{"formula": "ZnIn2GeN4", "sg": "I-42m", "xc": "AMSET (on HSE06's bands)", "μe in the photodiode [cm2/V·s]": 1513.6, "hole drift mobility in the photodiode [cm2/V·s]": 81.9}
{"formula": "Zn4P6S18", "sg": "C2/m, monoclinic", "xc": "HSE", "calculated direct band gap [eV]": 2.82}
{"formula": "SrGe2O5", "sg": "C2/c, monoclinic", "xc": "HSE", "calculated electronic band gap [eV]": 4.85}
{"formula": "Gd3WO6(BO3)", "sg": "P63", "xc": "r²SCAN", "D_calc [g cm⁻³]": 7.84, "energy relative to the most stable decomposition products [meV/atom]": -4, "E_coh per atom [eV atom⁻¹]": 6.97}
{"formula": "Ta4SrO11", "sg": "P6322, hexagonal", "xc": "r²SCAN", "κL along a at room temperature (BTE, r2SCAN) [W/m-K]": 1.83, "lattice thermal conductivity along the b axis at room temperature (BTE, r2SCAN) [W/m-K]": 1.83, "lattice thermal conductivity along the c axis at room temperature (BTE, r2SCAN) [W/m-K]": 3.43, "Λ50 at room temperature (phonon BTE, r2SCAN) [nm]": 12.8, "average lattice thermal conductivity κL at room temperature without isotope scattering (Boltzmann transport equation, r2SCAN) [W/m-K]": 2.40, "r2SCAN BTE 4ph share of heat-carrying phonon scattering at room temperature [%]": 18.9}
{"formula": "rock-salt magnesium sulfide", "sg": "Fm-3m, cubic", "xc": "Boltzmann equation in r2SCAN", "max/min LTC anisotropy at room temperature (DFT-r2SCAN + BTE)": 1.00, "lowest principal lattice thermal conductivity at room temperature from the phonon Boltzmann equation with r2SCAN force constants [W/m-K]": 17.00, "mean relative phonon linewidth at room temperature (r2SCAN) [%]": 1.3, "BTE-calculated mean phonon thermal conductivity κph at room temperature using the r²SCAN functional [W/m-K]": 17.00}
{"formula": "ZnCu2SiTeS3", "sg": "Cm, monoclinic", "xc": "HSE", "calculated direct band gap [eV]": 1.93}
{"formula": "WTa", "sg": "Cmmm, orthorhombic", "xc": "r²SCAN", "cell volume per atom [A^3/atom]": 16.8}
{"formula": "hexagonal Pd2Ge", "xc": "r2SCAN+rVV10, from the optical spectrum", "Drude plasma frequency [eV]": 4.89}
{"formula": "PtZnNa2O4", "sg": "P2/c, monoclinic", "xc": "G₀W₀@r2SCAN (with r2SCAN's spin-orbit coupling added)", "calculated Eg^dir (G0W0+SOC) [eV]": 3.97, "calculated minimum direct gap minus fundamental gap from G0W0 with spin-orbit coupling [eV]": 0.02}
{"formula": "Ga3Pd2La", "sg": "P6/mmm, hexagonal", "xc": "r²SCAN", "ρ(300 K) for 8 nm × 8 nm wire (r2SCAN, SOC-corrected where applicable) [μΩ-cm]": 29.4, "Drude relaxation time at room temperature (r2SCAN, with any spin-orbit correction) [fs]": 7.9, "electrical resistivity due to phonon scattering at 77 K in the Ziman approximation, using r2SCAN with any correction for spin-orbit interaction [μΩ-cm]": 3.72, "plasma frequency ωp (r²SCAN, with any spin-orbit correction) [eV]": 5.72, "d ln ρe-ph/dT at room temperature (r2SCAN, SOC-corrected where applicable) [% per K]": 0.348, "maximum-to-minimum directional resistivity ratio from r2SCAN with any spin-orbit coupling correction": 1.01}
{"formula": "Al2ScCON", "sg": "R-3m, rhombohedral", "xc": "rev-vdW-DF2", "calculated electronic band gap [eV]": 0.13}
{"formula": "SnGaCu2", "sg": "Fm-3m, cubic", "xc": "r²SCAN", "formation enthalpy [eV atom⁻¹]": 0.24}
{"formula": "VPbO3", "sg": "P4mm, tetragonal", "xc": "r2SCAN+U", "mean free path at which the normalized cumulative κph reaches 0.5 at room temperature in r²SCAN+U BTE calculations [nm]": 83.8, "r2SCAN+U BTE 4ph share of heat-carrying phonon scattering at room temperature [%]": 9.0}
{"formula": "SnBeCu2Te4(121) surface", "sg": "I-4, tetragonal", "xc": "r2SCAN+rVV10", "remark": "may be polar", "surface formation energy [J m-2]": 0.58}
{"formula": "TlZr3O", "sg": "Cmcm, orthorhombic", "xc": "phonons alone in PBEsol, at 300 K", "300 K mean free path of conduction electrons [nm]": 4.0}
{"formula": "AuLi3O3", "sg": "P42/mnm, tetragonal", "xc": "r2SCAN+rVV10", "net spin moment [μB/atom]": 0.00}
{"formula": "MoLaO3", "sg": "Pnma, orthorhombic", "case": "temperature: 300", "xc": "Boltzmann equation in r2SCAN+U", "mean relative phonon linewidth at room temperature (BTE, r2SCAN+U) [%]": 2.20, "κC/(κP + κC) at room temperature (r2SCAN+U phonon BTE) [%]": 7.15}
{"formula": "Rh3Y(11-23) surface", "sg": "P63/mmc, hexagonal", "xc": "r²SCAN", "surface formation energy [J m-2]": 2.09}
{"formula": "Cd5OS4", "sg": "I-4, tetragonal", "xc": "r2SCAN+rVV10", "net spin moment [μB/atom]": 0.00}
{"formula": "Y8C3N", "sg": "R-3m, rhombohedral", "xc": "r²SCAN", "net spin moment [μB/atom]": 0.12}
{"formula": "SnSr2", "sg": "Pnma, orthorhombic", "case": "temperature: 900, bands: hse06, doping: 20", "xc": "Boltzmann transport at a constant relaxation time (r2SCAN's bands fitted to HSE06's, with spin-orbit coupling)", "p-type Seebeck coefficient S (CRTA, p = 10²⁰ cm⁻³, T = 900 K) [μV K⁻¹]": 216, "transport effective mass of holes for p = 10²⁰ cm⁻³ at 900 K [m_0]": 1.03, "Nv*K* for holes (p = 10²⁰ cm⁻³, T = 900 K)": 0.7, "peak thermoelectric power factor (PF) for holes at 900 K with a constant relaxation time of 10 fs [μW/(cm K²)]": 13.5, "peak thermoelectric power factor (PF) for holes along the most favourable axis at 900 K with a constant relaxation time of 10 fs [μW/(cm K²)]": 28.8, "best-to-worst-axis S²σ ratio at 900 K, at the hole concentration that maximizes the best-axis S²σ": 21.7}
{"formula": "Nb2Ba4O9", "sg": "P63/m, hexagonal", "xc": "r²SCAN", "net spin moment [μB/atom]": 0.00}
{"formula": "Cu2ScP2(10-11) surface", "sg": "P-3m1, trigonal", "xc": "r²SCAN", "E_vac − EF [eV]": 4.69}
{"formula": "Ho3As2S", "sg": "Immm", "xc": "r²SCAN", "remark": "4f moments left out", "net spin moment [μB/atom]": 0.00}
{"formula": "brownmillerite-type In2Sr2O5", "xc": "an independent-particle absorption spectrum (r2SCAN, shifted to HSE06's gap)", "real part of the refractive index at 589 nm (provided the direct gap exceeds the photon energy)": 1.96, "calculated offset of the absorption edge above Eg [eV]": 1.08, "birefringence at a wavelength of 589 nm": 0.041, "index of refraction at 589 nm": 1.964}
{"formula": "Ti3O", "sg": "P-31c, trigonal", "xc": "GGA-PBEsol", "electrical resistivity at 300 K [μΩ-cm]": 125.7}
{"formula": "CaNiN (calcium nickel nitride)", "sg": "P42/mmc, tetragonal", "xc": "r2SCAN+DMFT at 600 K with no U on the anions", "ratio of DMFT to DFT optical spectral weight up to 0.5 eV [%]": 84, "daylight transmittance of a 10 nm film of the metal from dynamical mean-field theory [%]": 68, "α_sol (flat surface, DMFT) [%]": 58.6, "optical absorption coefficient α at λ = 5000 nm (DMFT) [per μm]": 36.0, "reflectivity at 5000 nm (DMFT) [%]": 77, "band gap in the paramagnetic state (DMFT optics) [eV]": 0.0}
{"formula": "α-PtZr(110) surface", "xc": "r2SCAN+rVV10", "surface formation energy [J m-2]": 2.22}
{"formula": "Al4Y4O11", "sg": "P1, triclinic", "xc": "r2SCAN+rVV10", "formation enthalpy [eV atom⁻¹]": -3.52}
{"formula": "CdAg2GeTe4", "sg": "I-4, tetragonal", "xc": "r²SCAN", "elastic shear modulus [GPa]": 14, "Young's modulus [GPa]": 38}
{"formula": "AgZn2InS4", "sg": "I-42m", "xc": "AMSET without the carriers' screening of phonons (r2SCAN's bands fitted to HSE06's, with spin-orbit coupling)", "AMSET-calculated hole mobility μh at 900 K [cm2/V·s]": 5, "AMSET power factor S²σ at optimal hole doping at 900 K [μW/(cm K²)]": 13.7, "AMSET thermopower at 900 K for 10¹⁹ cm⁻³ hole doping [μV K⁻¹]": 538, "peak p-type ZT at 900 K with an assumed lattice thermal conductivity": 0.80, "AMSET hole mobility along the second-best axis at 900 K [cm2/V·s]": 5, "polar optical phonon scattering rate of holes in the pure crystal at 900 K [per ps]": 319.3}